Calculated properties

Q: What does RPBE give for S diffusion along the Rh(111)/Al-terminated α-Al2O3(0001) coincidence interface (lattices matched 3:1 by surface cells, in-plane rotation 30°, Al2O3 lattice strained to fit by -2.2% and -2.2%) (remark: the same calculation in r2SCAN missed its lab check; an idealized interface; the cell's two interfaces act on each other across the thin layer)?
A: The energy of substitutional S relative to the lowest-energy S configuration there is 0.00 eV, the substitutional sulfur–rhodium vacancy pair energy relative to the most stable sulfur state there is 0.35 eV and the relative energy of the S interstitial or interstitialcy, referenced to the most stable S state there is 1.08 eV.

Q: What does RPBE give for S diffusion along the Σ5 (310)[001] symmetric tilt grain boundary in fcc Ir (remark: the same calculation in r2SCAN missed its lab check)?
A: The energy of substitutional S relative to the lowest-energy S configuration there is 0.44 eV and the relative energy of the S interstitial or interstitialcy, referenced to the most stable S state there is 0.00 eV.